Computed values

Formula; Space group; Case; measured; Theory; Remark; Result
Al(CH₃CH(CH₂)CH₃)2Cl surface species on the Al-terminated (110) facet of Al₃Ta; -; -; -; rev-vdW-DF2; "a pose with a barely broken bond is lower; some starts fell apart, so it may be short-lived"; "shortest bond from adsorbate Al to surface Al 2.67 angstrom; minimum bond length from adsorbed-species aluminum to surface tantalum 2.78 angstrom; minimum bond length from adsorbed-species carbon to surface aluminum 2.15 angstrom; minimum bond length from adsorbed-species chlorine to surface aluminum 2.38 angstrom; length of the longest Al-C bond within the adsorbed species 2.44 angstrom; longest C–C bond in the adsorbed species 1.54 angstrom"
adsorbed Zn(C₂H₅) on Cu(111); -; -; -; rev-vdW-DF2; this method missed its lab check; formation energy, ΔE_form, using solid Zn, CH₄ gas and H₂ gas as references 1.05 eV
bare tetragonal W2N(001), of the β-Mo2N type; -; RuO4 adsorbed, surface cell area 1.46 nm²; -; r2SCAN+rVV10; the slab has a lower form; "shift in the slab cell's dipole moment caused by adsorption (positive end towards vacuum counted as positive) -0.51 e Å; Δφ on adsorption 0.61 eV; ZPVE contribution to the adsorption energy 0.03 eV; ΔS_ads^harm at 250 °C, 1 bar -198 J/(mol K)"
non-crystalline In-Ga oxide of metal composition In:Ga = 1:2; -; "O atom (bonded to 3 Ga; 2.55 Å from the defect) at an O vacancy (charge +2; the missing O was bonded to 2 In and 2 Ga; nearest metals In at 2.1 Å, Ga at 2.4 Å, Ga at 2.5 Å, In at 2.5 Å and Ga at 3.6 Å)"; -; DFT-r2SCAN; "not checked against measurements; a learned potential made the glass; without the cell's charged background, about 0.2 eV higher per unit of positive charge; with the core hole its sign may differ"; "initial-state ΔBE(O 1s) vs. the O mean in the defect-free film 0.33 eV; initial-state oxygen 1s core-electron binding energy minus that of the same atom without the defect 0.35 eV"
amorphous SiO2 with 4.1 OH per nm²; -; "methoxo(methyl)bis(methylcyclopentadienyl)hafnium adsorbed on a full inhibitor layer of butylphosphonic acid (bound by BuPO3H2 + OH* → PC4H10O3* + H2O; 3.4 per nm²), 1.45 nm² cell, gas at 10 Pa"; -; transition-state theory on rev-vdW-DF2//r2SCAN+rVV10; "not checked against measurements; one patch of a glass that a learned potential made; the slab has a lower form; with estimated vibrations"; log10 of the equilibrium fractional coverage by the intact molecule at 250 °C, ignoring reactions -7.7
the gas-phase protolysis WOF4 + HCl → WOClF3 + HF; -; -; -; ωB97M-V//ωB97X-D3(BJ); this method missed its lab check on activation energies; ΔH‡(298 K) relative to separated reactants on the singlet surface 46.1 kJ mol⁻¹
H₂O at the CH₃-terminated Si(111) surface, one CH₃ per topmost Si; -; adsorbed without dissociation, 0.87/nm²; -; rev-vdW-DF2//r2SCAN+rVV10; not checked against measurements; E_ad (negative values indicate attraction to the surface) -0.11 eV
indium gallium zinc oxide; P2/m; Al-on-Ga substitution next to an interstitial H atom, row-ordered Ga/Zn, charge state +1; -; DFT-r2SCAN; -; "Q_O (Bader, single atom at r = 1.0 Å from the defect centre) -1.41 e; Q_O (Bader, single atom at r = 1.7 Å from the defect centre) -1.42 e; O Bader charge (mean of 2 atoms, 2.5 Å from defect centre) -1.44 e; Q_O (Bader, single atom at r = 2.6 Å from the defect centre) -1.37 e; Zn Bader charge (mean of 2 atoms, 2.7 Å from defect centre) 1.33 e; O Bader charge (mean of 2 atoms, 3.0 Å from defect centre) -1.29 e"
the gas-phase reaction Al(CH3CH(CH2)CH3)2F → AlH(CH3CH(CH2)CH3)F + CH3C(CH2)CH3; -; -; -; optB88-vdW//PBE0-D3(BJ); the same calculation in ωB97M-V missed its lab check; reaction enthalpy at 298 K 94.8 kJ mol⁻¹
CuAl2; I4/mcm; free-standing 0.5 nm thick (100) film, 5 atomic layers, both faces Al-terminated and cut 1.09 Å above the next Al layer; -; PBEsol on rescaled r2SCAN geometries; this method missed its lab check on elements' work functions; workfunction ϕ 4.62 eV
gaseous SnH2(py)⁻; -; doublet, anion of: dihydrido(pyridine)tin; -; ωB97X-D3(BJ); -; zero-point energy E_ZP 2.691 eV
an isolated pair of neutral Cu and Cd atoms; -; lowest electronic state found, classical scattering by the repulsive part of the potential, Cd striking Cu at rest, by laboratory energy; -; scalar-relativistic r2SCAN; not checked against measurements; "S_n(E = 277 eV) 556 eV Å²; S_n(E = 831 eV) 1050 eV Å²; S_n(E = 2769 eV) 1880 eV Å²; S_n(E = 8307 eV) 3050 eV Å²"
CH₂CH(CH₂)O* dissociation to CH₂CHCH₂* + O* at the (321) surface of molybdenum; -; -; -; RPBE//rev-vdW-DF2; not checked against measurements; reaction energy with each species adsorbed separately -1.76 eV
gas-phase DEA channel Rh(OAc) + e⁻ → Rh⁻ + OAc; -; -; -; CCSD(T)//ωB97X-D3(BJ); "not checked against measurements; an atom's spin-orbit lowering may be too small"; thermochemical threshold E_th(0 K) 2.52 eV
adsorbed CH₂C(CH)O on Ru(0001); -; -; -; rev-vdW-DF2; -; "net charge of the adsorbed species by Bader analysis -0.85 e; adsorption-induced work function change at a coverage of one adsorbate per 1.02 nm² -0.26 eV; highest adsorbate normal-mode frequency (harmonic approximation) 3096 cm-1"
an O vacancy near the interface of Al2O3 on cation-terminated In0.5Ga0.5As(001); -; 0.1 Å into the In0.5Ga0.5As from interface 1, the upper cation-terminated (001) face of In0.5Ga0.5As against Al2O3, total charge 0, reaction: the O vacancy + H2 → 2 H on its cations; -; r2SCAN+rVV10; "one path at one site in one model; an end point may not be fully relaxed; not checked against measurements"; "E_IS − E(site⁰) − E(H₂, gas) -0.10 eV; apparent activation energy relative to the separated neutral site and gas-phase H₂ 1.88 eV"
a Si dangling bond (backed by one Ge, one O and one Si) with added H near the interface of HfO2/SiO2 on Si0.75Ge0.25(001) strained to Si; -; 0.6 Å into the Si0.75Ge0.25 from interface 1, the upper (001) face of Si0.75Ge0.25 against SiO2; -; DFT-HSE06; "one site in one model; a lower structure may be missing; this method missed its lab check"; "binding energy (positive if bound) relative to interstitial H 6.6 Å into the Si0.75Ge0.25 (Fermi level at the VBM of Si0.75Ge0.25) 2.05 eV; binding energy (positive if bound) relative to interstitial H 6.6 Å into the Si0.75Ge0.25 (Fermi level at mid-gap of Si0.75Ge0.25) 2.77 eV; binding energy (positive if bound) relative to interstitial H 6.6 Å into the Si0.75Ge0.25 (Fermi level at the CBM of Si0.75Ge0.25) 2.40 eV"
gaseous NbFCl3⁻; -; triplet, anion of: trichlorofluoroniobium; -; ωB97X-D3(BJ); -; "charge on the Nb atom from Hirshfeld population analysis (HPA) 0.50 e; charge on the F atom from Hirshfeld population analysis (HPA) -0.35 e; per-atom Cl Hirshfeld charge -0.39 e; Hirshfeld spin on Nb 1.64; Hirshfeld spin on F 0.06; Hirshfeld spin population per Cl atom 0.10"
amorphous Si3N4 with 4.3 NH2 and 4.3 NH per nm²; -; etch step (*N)3Si(NH2) + HF(g) + H2O(g) → (*N)2SiF(NH2) + *NH + H2O(g) (HF breaking the Si-N back bond, with H2O as the proton's relay), at the Si that starts bonded to N at 1.72, N at 1.75, N at 1.77 and N at 1.77 Å, whose 1.77 Å bond breaks, 1.16 nm² cell; -; HSE06-D3(BJ)//r2SCAN+rVV10 with a ωB97M-V cluster correction; "r2SCAN+rVV10 missed its lab check on barriers; a lower path may exist; its edge-sharing tetrahedra may be unusually reactive; one patch of a glass that a learned potential made; one site of one small amorphous model; the surface is metastable, as it has a lower form"; "activation barrier relative to the adsorbed reactants 1.64 eV; transition state energy E_TS referenced to the free reactants 0.43 eV; reverse activation energy relative to the adsorbed products 2.00 eV"
reaction Ir(acac)2* → Ir(acac)* + acac* on Al/Ir-terminated IrAl(110); -; acac: acetylacetonate; -; harmonic transition-state theory on r2SCAN+rVV10//rev-vdW-DF2; "the same calculation in rev-vdW-DF2 missed its lab check on barriers; DFT didn't follow the whole path"; "log10(k_f/s⁻¹) at 200 °C -3.8; log10(k_f/s⁻¹) at 300 °C -0.6; log10(k_f/s⁻¹) at 400 °C 1.7; log10(k_rev/s⁻¹) at 300 °C, per site at unit coverages -5.3"
an isolated pair of neutral He and Tl atoms; -; lowest electronic state found, spin-unrestricted; -; scalar-relativistic r2SCAN; -; "mean-square total spin ⟨S²⟩ at a distance of 0.1 Å 3.75; mean-square total spin ⟨S²⟩ at a distance of 0.125 Å 3.75; mean-square total spin ⟨S²⟩ at a distance of 0.15 Å 3.75; mean-square total spin ⟨S²⟩ at a distance of 0.2 Å 3.75; mean-square total spin ⟨S²⟩ at a distance of 0.25 Å 3.75; mean-square total spin ⟨S²⟩ at a distance of 0.3 Å 3.75"
amorphous mixed oxide of indium, gallium and zinc in the atomic proportions 1:1:2; -; "14 non-hydroxyl O atoms (those within 4 Å of the defect) at interstitial H (charge +1; as a hydroxyl; nearest metals Zn at 2.6 Å, In at 2.6 Å, In at 2.8 Å, Zn at 2.8 Å and Ga at 3.0 Å)"; -; DFT-r2SCAN; "not checked against measurements; a learned potential made the glass; without the cell's charged background, about 0.2 eV higher per unit of positive charge"; mean initial-state ΔE_B(O 1s) relative to the same atoms with no defect 0.01 eV
the reaction Ir(Me-amd)(CO)2* → Ir(CH3NC(CH2)NCH3)(CO)2* + H* on Si-terminated IrSi(011) (axes b < a < c); -; Me-amd: N,N'-dimethylacetamidinate; -; harmonic transition-state theory on RPBE//rev-vdW-DF2; -; "log10(k_f/s⁻¹) at 200 °C -1.2; log10(k_f/s⁻¹) at 300 °C 1.1; log10(k_f/s⁻¹) at 400 °C 2.7; log10(k_rev/s⁻¹) at 300 °C, per site at unit coverages 3.3; log10 of the reaction probability per gas-surface collision at 300 °C -8.2"
the gas-phase reaction TiH(OiPr)3 → Ti(OiPr)2 + iPrOH; -; -; -; PBE0-D3(BJ); -; "absolute value of the TS imaginary frequency 1134 cm-1; d(Ti-H) of the breaking bond in the transition state 1.875 angstrom; d(Ti-O) of the breaking bond in the transition state 1.942 angstrom; d(O-H) of the forming bond in the transition state 1.175 angstrom"
gas-phase DI channel e⁻ + CHF₂CF₂CH₂F → 2e⁻ + CHF₂CF₂CHF⁺ + H; -; parent molecule: 1,1,2,2,3-pentafluoropropane; -; ωB97M-V//ωB97X-D3(BJ); -; thermochemical threshold E_th(0 K) 13.37 eV
the gas-phase dissociative electron attachment e⁻ + InCl2(OSiMe3) → InCl2⁻ + OSiMe3; -; -; -; B2GP-PLYP-D3(BJ)//ωB97X-D3(BJ); not checked against measurements; thermochemical threshold E_th(0 K) 0.45 eV
B19 AuCd; -; b is the shortest and c the longest lattice vector; a = 4.76 Å (β', oP4, on the paper's own axes); RPBE; -; "lattice parameter along the a axis 4.884 angstrom; b 3.301 angstrom; c 5.007 angstrom"
the reaction Ti(NH3)Br* → TiBr* + NH3* on N/Ti-terminated TiN(100); -; -; -; RPBE//rev-vdW-DF2; -; energy barrier for the surface reaction from the adsorbed initial state 0.60 eV
OH-terminated m-HfO₂(001) (7.6 bridging OH nm⁻²); -; "Sn atom (in C6H18N3Sn; bonded to 3 N, and to 3 O of the surface) of the adsorbed product of the step O-H* + Sn(NMe2)4 → O-Sn(NMe2)3* + HNMe2, coverage 0.95 × 10¹⁴ cm⁻²"; -; r2SCAN ΔSCF on r2SCAN+rVV10 geometries; "not checked against measurements; the product may have lower forms"; "core-level Sn 3d5/2 binding-energy shift (relative to Sn bonded to 4 N in gaseous Sn(NMe2)4) -0.39 eV; initial-state part of the Sn 3d5/2 shift (relative to Sn bonded to 4 N in gaseous Sn(NMe2)4) 0.54 eV; final-state (screening) part of the Sn 3d5/2 shift (relative to Sn bonded to 4 N in gaseous Sn(NMe2)4) -0.93 eV"
H impurity in the coherent twin boundary (Σ3 [1-10](111) symmetric tilt) of FCC Rh; -; interstitial site, solute coverage 1.33 atoms/nm²; -; PBEsol + Landauer transport; "the same calculation in r2SCAN missed its lab check on pure metals' clean boundaries; the solute hardly binds there; the solute's site lies off the boundary plane; may not be converged"; "change in specific resistance relative to the clean grain boundary 0.0027 fΩ m²; specific resistance 0.0807 fΩ m²; electron reflection coefficient R (mean) 15.1 %; ballistic Landauer conductance per unit area 1.867 ×10¹⁵ S/m²"
decomposition of adsorbed CHCHCH to adsorbed C₂H₂ and adsorbed CH on Al/Ni-terminated NiAl(110); -; -; -; harmonic transition-state theory on RPBE//rev-vdW-DF2; -; "log10(k_f/s⁻¹) at 200 °C 3.8; log10(k_f/s⁻¹) at 300 °C 5.4; log10(k_f/s⁻¹) at 400 °C 6.5; log10(k_rev/s⁻¹) at 300 °C, per site at unit coverages 4.9"
neutral Br atom interacting with a neutral Y atom in vacuum; -; pair energy minus the sum of the isolated-atom energies, lowest state found; -; scalar-relativistic Hartree-Fock; not checked against measurements; "potential energy of interaction with the atoms 1.3 Å apart 60.14 eV; potential energy of interaction with the atoms 1.4 Å apart 41.98 eV; potential energy of interaction with the atoms 1.5 Å apart 28.14 eV; potential energy of interaction with the atoms 1.6 Å apart 18.38 eV; potential energy of interaction with the atoms 1.8 Å apart 6.529 eV; potential energy of interaction with the atoms 2 Å apart 0.576 eV"